Task: estimate the r2SCAN meta-GGA result for the (110) surface of Y3Rh2In [P4/mmm] (4.8 Å film) (remark: doubtful).
Answer: density of states within about 0.2 eV of the Fermi level 0.599 states/eV per atom

Task: estimate the r2SCAN meta-GGA result for a thin film exposing the (10-10) face of GaLaRh (~12 Å thick, indexed on the ordered crystal's axes, outermost La replaced by Y).
Answer: density of states within about 0.2 eV of the Fermi level 0.697 states/eV per atom

Task: estimate the r2SCAN meta-GGA result for the (110) surface of TaMnRuGa [F-43m] (8.5 Å film).
Answer: density of states within about 0.2 eV of the Fermi level 0.402 states/eV per atom, spin polarisation near the Fermi level -33.73 % and largest spin moment on one atom 3.669 μB

Task: estimate the DFT (PBEsol) result for a thin film exposing the (010) face of BPt2 (approximately 8 Å thick, with Pd on the outermost Pt sites) (remark: doubtful).
Answer: density of states within about 0.2 eV of the Fermi level 0.341 states/eV per atom

Q: What does DFT (PBEsol) give for the (001) Cr2Rh3 surface [I4/mmm] (9.1 Å thick film)?
A: The density of states within about 0.2 eV of the Fermi level is 1.225 states/eV per atom.

Task: estimate the rVV10 result for AgS2 [Fmmm].
Answer: density of states within about 0.2 eV of the Fermi level 0.182 states/eV per atom

Q: What does PBEsol+SOC give for the (001) surface of Ti4VN4 [I4/m] (6.3 Å film)?
A: The density of states within about 0.2 eV of the Fermi level is 0.546 states/eV per atom, the largest spin moment on one atom is 0.973 μB and the largest orbital moment on one atom, in size is 0.011 μB.

Task: estimate the DFT (PBEsol) result for a thin film exposing the (010) face of IPtSr2 (~9 Å thick, indexed on the ordered crystal's axes, outermost I replaced by Br).
Answer: density of states within about 0.2 eV of the Fermi level 0.447 states/eV per atom

Task: estimate the HSE12 result for an atomically thin sheet of Se4SnTi [C2/m] (1L).
Answer: density of states within about 0.2 eV of the Fermi level 0.147 states/eV per atom

Task: estimate the r2SCAN meta-GGA result for the (110) surface of Mg5Rh4In [P4/mmm] (6.6 Å film) (remark: doubtful).
Answer: density of states within about 0.2 eV of the Fermi level 0.644 states/eV per atom

Q: What does r2SCAN meta-GGA give for the (001) surface of TiNb5Mo6 [Immm] (6.8 Å film)?
A: The density of states within about 0.2 eV of the Fermi level is 1.123 states/eV per atom.

Task: estimate the HISS result for CoFeNi3 [I4mm].
Answer: density of states within about 0.2 eV of the Fermi level 0.306 states/eV per atom, spin polarisation near the Fermi level -42.22 % and largest spin moment on one atom 3.223 μB

Task: estimate the optB86b-vdW+SOC result for Al2CeGe2 [P-3m1].
Answer: density of states within about 0.2 eV of the Fermi level 1.542 states/eV per atom, largest spin moment on one atom 0.740 μB and largest orbital moment on one atom, in size 0.495 μB

Task: estimate the r²SCAN+rVV10 result for the (100) surface of Mn4RhCo3 [I4/mmm] (10.1 Å film).
Answer: density of states within about 0.2 eV of the Fermi level 0.705 states/eV per atom, spin polarisation near the Fermi level 52.02 % and largest spin moment on one atom 3.782 μB

Task: estimate the HSE12 result for the (100) GeMnSr surface [P4/nmm] (9.9 Å thick film).
Answer: density of states within about 0.2 eV of the Fermi level 0.277 states/eV per atom, spin polarisation near the Fermi level 54.87 % and largest spin moment on one atom 4.010 μB

Q: What does DFT (PBEsol) give for the (001) uranium antimonide surface [Fm-3m] (18.3 Å thick film)?
A: The density of states within about 0.2 eV of the Fermi level is 3.035 states/eV per atom, the spin polarisation near the Fermi level is 83.57 % and the largest spin moment on one atom is 2.333 μB.

Task: estimate the r²SCAN+SOC result for the (100) surface of Sc3Pt2Al [Immm] (3.5 Å film).
Answer: density of states within about 0.2 eV of the Fermi level 0.831 states/eV per atom

Q: What does r2SCAN meta-GGA give for the (110) surface of YRhGe [Pnma] (7.2 Å film)?
A: The density of states within about 0.2 eV of the Fermi level is 0.562 states/eV per atom.

Task: estimate the HSE06 hybrid DFT result for the (110) surface of SrMg2Au [Cmcm] (4.1 Å film).
Answer: density of states within about 0.2 eV of the Fermi level 0.466 states/eV per atom

Task: estimate the WC result for the (110) CrNb2Ru surface [P4/mmm] (8.7 Å thick film).
Answer: density of states within about 0.2 eV of the Fermi level 1.171 states/eV per atom

Task: estimate the r2SCAN meta-GGA result for the (010) surface of Mg5Rh6Bi [Cmmm] (13.2 Å film).
Answer: density of states within about 0.2 eV of the Fermi level 0.419 states/eV per atom

Task: estimate the DFT (PBEsol) result for the (10-10) As2IrSc6 surface [P-62m] (19.0 Å thick film).
Answer: density of states within about 0.2 eV of the Fermi level 1.187 states/eV per atom

Q: What does HSE06 hybrid DFT give for the (001) surface of YNi4As2 [P42/mnm] (7.5 Å film)?
A: The density of states within about 0.2 eV of the Fermi level is 0.592 states/eV per atom.

Task: estimate the r²SCAN+rVV10 result for the (110) Mg2Rh surface [I4/mmm] (6.7 Å thick film).
Answer: density of states within about 0.2 eV of the Fermi level 0.440 states/eV per atom